Simulation summary

compound & space group & functional & centroid of the Ag-projected phonon DOS [1/cm] & centroid of the Ba-projected phonon DOS [1/cm] & centroid of the Sn-projected phonon DOS [1/cm] & centroid of the Te-projected phonon DOS [1/cm] & centroid of the S-projected phonon DOS [1/cm] \\
\hline
BaAg2SnTeS3 & P1 & r2SCAN+rVV10 & 70 & 75 & 142 & 104 & 214 \\